Calculated properties

- NbTi3O8 in C222: MACE-MPA-0 (machine-learned potential) bulk elastic modulus 137 GPa